First-principles data

ScGaAl (space group P4/nmm); LAK; DOS within ~0.2 eV of EF: 0.563 states/eV per atom
tetragonal CdNi₂Ga (space group P4/mmm, no. 123), at the lattice parameters of MgNi₂Ga; r2SCAN+rVV10; DOS within ~0.2 eV of EF: 0.506 states/eV per atom; mean carrier speed at the Fermi energy: 5.663 10⁵ m/s
trigonal W₂MoGeC₄ (space group P3m1, no. 156), at the lattice parameters of W₂MoSiC₄; r2SCAN+rVV10; DOS within ~0.2 eV of EF: 0.449 states/eV per atom
cubic Co₃PdMn₄ (space group Im3̄m, no. 229), at the lattice parameters of Co₃NiMn₄; r2SCAN; DOS within ~0.2 eV of EF: 0.637 states/eV per atom; spin polarisation near the Fermi level: 82.78 %; highest spin magnetic moment among all atomic sites: 3.329 Bohr magnetons
GaAl3BSb5 (space group R3m); TASK; DOS within ~0.2 eV of EF: 0.026 states/eV per atom
orthorhombic B₅N₄Sb (space group Imm2, no. 44); GFN1-xTB (tight binding); DOS within ~0.2 eV of EF: 0.095 states/eV per atom
rhombohedral LaTiN₂ (space group R3̄m, no. 166); r2SCAN; DOS within ~0.2 eV of EF: 0.298 states/eV per atom; mean carrier speed at the Fermi energy: 6.329 10⁵ m/s; ħω_p (directional average): 5.185 eV; in-plane Drude plasma frequency: 5.203 eV; Drude ħω_p (c-axis component): 5.148 eV; direction-averaged ρλ: 12.55 10⁻¹⁶ Ω m²
HfSTe (space group R-3m); PBEsol+SOC; DOS within ~0.2 eV of EF: 0.244 states/eV per atom
rhombohedral MgZr₂C (space group R3̄m, no. 166); HSEsol; DOS within ~0.2 eV of EF: 0.297 states/eV per atom; mean carrier speed at the Fermi energy: 4.535 10⁵ m/s
tetragonal TaPd (space group P4/nmm, no. 129), uniaxial [100] strain of +0.8%; HISS; DOS within ~0.2 eV of EF: 0.331 states/eV per atom; mean carrier speed at the Fermi energy: 6.458 10⁵ m/s; strain energy per atom: 0.525 meV per atom; tension-positive uniaxial stress: 1.366 GPa
tetragonal WMoPt₂ (space group P4/mmm, no. 123); HSE06; DOS within ~0.2 eV of EF: 0.588 states/eV per atom; mean carrier speed at the Fermi energy: 3.547 10⁵ m/s
LaCu (space group R-3m), on the lattice of SrCu; vdW-DF2; DOS within ~0.2 eV of EF: 1.404 states/eV per atom
tetragonal MnNi₂CuN (space group P4/mmm, no. 123); r2SCAN (remark: not the ground state); DOS within ~0.2 eV of EF: 0.515 states/eV per atom; spin polarisation near the Fermi level: -33.37 %; highest spin magnetic moment among all atomic sites: 3.340 Bohr magnetons
hexagonal BaPdAs (space group P6̄m2, no. 187); PBEsol; DOS within ~0.2 eV of EF: 0.660 states/eV per atom; mean carrier speed at the Fermi energy: 4.278 10⁵ m/s
MgYPt4 (space group F-43m), on the lattice of MgYNi4; HSE06; DOS within ~0.2 eV of EF: 0.308 states/eV per atom
monoclinic In₂Al₂N₃As (space group Pm, no. 6), (001) in-plane biaxial strain of -2%; SOGGA; DOS within ~0.2 eV of EF: 0.141 states/eV per atom; strain energy per atom: 8.362 meV per atom; mean in-plane stress (negative in compression): -4.312 GPa
monoclinic Nb₅VMo₂ (space group C2, no. 5), -4.5% strain along [100], no Poisson relaxation; rVV10; DOS within ~0.2 eV of EF: 0.939 states/eV per atom
Ga4SSe3Te2 (space group R3m); rVV10; DOS within ~0.2 eV of EF: 0.318 states/eV per atom
orthorhombic nickel monosilicide (space group Pmmn, no. 59); r2SCAN; DOS within ~0.2 eV of EF: 0.256 states/eV per atom; mean carrier speed at the Fermi energy: 6.130 10⁵ m/s
BaSr3Co2Pd2N2 (space group Fmmm), +0.5% biaxial strain in the (010) plane; r2SCAN; DOS within ~0.2 eV of EF: 0.405 states/eV per atom; strain energy per atom: 0.647 meV per atom; mean in-plane stress (negative in compression): 0.982 GPa
tetragonal Zr₅TaAu₂ (space group P4̄m2, no. 115); PBEsol; DOS within ~0.2 eV of EF: 0.863 states/eV per atom; Hill-averaged shear modulus GH: 69.22 GPa; VRH Young's modulus: 179.0 GPa; elastic stiffness coefficient c11: 269.8 GPa; elastic stiffness coefficient c12: 75.73 GPa; elastic stiffness coefficient c13: 79.43 GPa
In3TeSeS (space group P3m1); r2SCAN (remark: doubtful); DOS within ~0.2 eV of EF: 0.346 states/eV per atom
orthorhombic Zr₂RuSi₂ (space group Immm, no. 71); HISS; DOS within ~0.2 eV of EF: 0.435 states/eV per atom
tetragonal As₂O₂Te (space group I4/mmm, no. 139); r2SCAN; DOS within ~0.2 eV of EF: 0.131 states/eV per atom